Simulation summary

- vacuum-separated Hf0.5Zr0.5O2 (-111) slab containing 6 cation layers and constructed from the monoclinic structure (space group P21/c), Hf and Zr in alternate planes, with 2 H2O taken up on each face, doped with 2 N for O and 1 O vacancy per 44 Å² cell, dopants in the second cation layer at the face with the higher vacuum level before doping: r²SCAN on r²SCAN+rVV10 geometries (remark: not checked against measurements; sensitive to the arrangement of H) change in vacuum level difference upon doping (initially higher-E_vac face minus initially lower-E_vac face) 0.21 eV
- substitutional C on an O site with added H near the amorphous SiO2/amorphous InGaZnO4 interface, 4.0 Å deep in a-InGaZnO4, measured from interface 1: HSE06 (remark: one site in one model; one charge is only metastable; the passivant doesn't stay bonded at the defect; includes a wider rearrangement of the stack; an unsure charge correction; its depth differs with its charge; this method missed its lab check) thermodynamic charge-state transition energy (+7/+6) measured from the valence band top of amorphous InGaZnO4 4.21 eV, thermodynamic charge-state transition energy (+5/+4) measured from the valence band top of amorphous InGaZnO4 5.20 eV
- amorphous multicomponent oxide with In, Ga and Zn cations in a mole ratio of 1:1:2, In atom (bonded to 6 O at 2.07 to 2.44 Å), quenched, defect-free, sample ID 7: r²SCAN with semicore states (remark: such values missed their lab check, which had only other elements; a learned potential made the glass) indium-115 quadrupolar coupling C_Q 265 MHz
- Ga–N bond breaking in GaCl2(H2O)-NHGa(OH)2(H2O) (GaN model cluster) by H2O2(aq) with its O–O bond retained, explicit solvation by 3 further H2O, 1 mol dm⁻³ etchant, mechanism in which the metal first coordinates the new ligand: ωB97M-V/C-PCM//B3LYP-D4 (remark: this method missed its lab check; the metal has fewer neighbors than in many solids, so may react far more easily than its film; the metal may hold too few waters; ωB97M-V's barriers on metals are below measured ones; forms with a further bridge, which can be much lower, were left out) ΔG‡ at 25 °C (maximum rise in G from the reactants or any prior minimum) 67.5 kJ/mol, log10(k_Eyring/s⁻¹) per bond at 25 °C with 1 mol/L etchant 1.0
- Al3Sc (scandium trialuminide) (Pm-3m, no. 221), silicon atoms randomly occupying aluminum lattice sites, defect-to-lattice-site ratio 5.8:100, corresponding to 8% of the aluminum positions: PBEsol r.m.s. atomic displacement √⟨u²⟩ relative to the lattice sites 0.04 angstrom, largest eigenvalue of the strain tensor relative to the volume-matched perfect crystal, in any cell, accurate to within 2 points 0.2 %
- monoclinic ZrO2 (P21/c), Os on Zr's site, charge 0, spin 1, about C1 symmetry, nucleus: Zr with 7 O at 2.05 to 2.26 Å, 3.19 Å from the atom with the most spin: r²SCAN on HSE06 geometries (remark: hardly checked against measurements for such a metal; the isotropic part is numerically unsure by about 3 MHz; the isotropic part lacks core polarization; in a test radical the isotropic part was over 25% off the all-electron value) ⁹¹Zr isotropic hyperfine coupling constant -9.60 MHz
- rhombohedral yttrium oxide fluoride (R-3m, no. 166), barium atom occupying an yttrium lattice site (Ba_Y), under the most favourable growth conditions for the dopant, Δμ_Ba = -5.53 eV and Δμ_Y = -8.04 eV relative to the elemental phases: r²SCAN with HSE06 band edges + a polaron self-interaction correction (remark: not checked against measurements) defect formation energy at the valence band maximum (q = 0) 2.86 eV
- SiH3Cl* dissociation to SiH2Cl* and H* on the Co/Si-terminated CoSi(100) surface at a preadsorbed PF3 coverage of 4.3 nm⁻², slab cell with a surface area of 1.17 nm²: harmonic transition-state theory on rev-vdW-DF2 (remark: this method missed its lab check on clean surfaces' barriers) log₁₀(k_−1/s⁻¹), reverse step, per site with θ = 1 for each reacting adsorbate, T = 300 °C 11.7, log10(reaction probability per collision from the gas) at 300 °C, site blocking by the layer ignored 0.0
- diffusion of the pair of substitutional S and a vacancy on Si sites along the (112)[1-10] symmetric tilt grain boundary in C11b MoSi2: PBEsol (remark: not checked against measurements) segregation energy relative to the same defect in bulk MoSi2 (negative = favourable) -2.35 eV
- amorphous multicomponent oxide with In, Ga and Zn cations in a mole ratio of 1:1:4, In atom (bonded to 6 O; 3.90 Å from the defect) at an O vacancy (charge +2; the missing O was bonded to 1 In and 3 Zn; nearest metals Zn at 1.8 Å, Zn at 2.0 Å, Zn at 2.2 Å, In at 2.4 Å and Ga at 3.5 Å): LAK on r²SCAN geometries (remark: such values missed their lab check, which had only other elements; a learned potential made the glass; the sign means little, as η is near 1) indium-115 quadrupolar coupling C_Q 149 MHz
- metal-ferroelectric-metal stack of (111)-oriented Pca2_1 Hf0.5Zr0.5O2 and Rh(111) electrodes at zero bias, 6 cation planes thick, ordered alloy, fcc Rh strained to fit the film, abrupt single-domain model, polarization counted from cubic fluorite, with 1/2 H added for each outermost cation at its top interface, polarized away from the top interface: HSE06 band edges on the r²SCAN+rVV10 line-up (remark: this method missed its lab check) electron SBH at the interface on the tail side of the polarization vector 2.59 eV, electron barrier height for polarization directed toward the interface 2.62 eV, hole barrier Φ_h at the interface with negative bound polarization charge 3.15 eV, hole Schottky barrier height with polarization pointing toward the interface 3.12 eV
- AlN(0001) carrying 0.75 F per outermost Al atom, with 1.0 N/nm² each replaced by 3 F, reaction N(surface) + 3 HF(g) → 3 F(surface) + NH3(g), 1.00 nm² slab cell: r²SCAN+rVV10 (remark: not checked against measurements; a rebuilt layer, which a real surface needn't reach; the polar slab has an unscreened field) mean energy of reaction for building up this coverage from zero -4.58 eV
- bond-breaking step HCHO* → CH2* + O* on iodine-precovered molybdenum (110), 6.2 I nm⁻², slab cell with a surface area of 1.12 nm²: r²SCAN+rVV10//rev-vdW-DF2 (remark: the same calculation in rev-vdW-DF2 missed its lab check on clean surfaces' barriers; any barrier to entering the layer is left out) energy of the activated complex relative to the reactant in the gas phase -1.24 eV
- WF6 adsorbed on fluorinated hexagonal La2O3(0001), with 15.0 F per nm², coverage 0.83 per nm², intact: RPBE-D3//r²SCAN+rVV10 (remark: not checked against measurements; one of several forms of this termination; the surface is metastable, as it has a lower form) adsorption energy (negative if bound) 0.19 eV
- Ta (elemental tantalum) (Im-3m, no. 229), Nb replacing Ta at a ⟨100⟩ dislocation of edge character, b = ⟨100⟩, ξ ∥ ⟨011⟩, (011) glide plane, defect repeated periodically every 9.3 Å along the line: RPBE on PBEsol geometries (remark: the same calculation in r2SCAN missed its lab check) defect–dislocation interaction energy, with attraction counted as positive 0.08 eV
- SiO2 on 4H-SiC(11-20), O atom (bonded to 1 C at 1.45 Å and 1 Si at 1.68 Å with an angle of 118°; 2.3 Å from the defect's centre; 0.5 Å into the amorphous SiO2 from the interface) at an O vacancy (charge 0; 0.6 Å into the amorphous SiO2 from the interface) in a stack: HSE06 (remark: one small model of the interface) ground-state intrinsic atomic orbital (IAO) charge on the oxygen atom -0.65 e